DFT results

We ran r²SCAN on r²SCAN+rVV10 geometries on a Si atom (bonded to N and 3 C) of intact adsorbed SiMe3(NMe2) on bare TiN(100) (coverage 0.86 per nm²) and found that its ground-state q_Bader(Si) is 2.84 e.
We ran RPBE//rev-vdW-DF2 on the reaction cyclo[CH(SiH2)CHCHCHCH]* → cyclo[CH(SiH)CHCHCHCH]* + H* on Si-terminated PtSi(011) (axes b < a < c) (remark: not checked against measurements) and found that its reaction energy with each species adsorbed separately is -0.31 eV.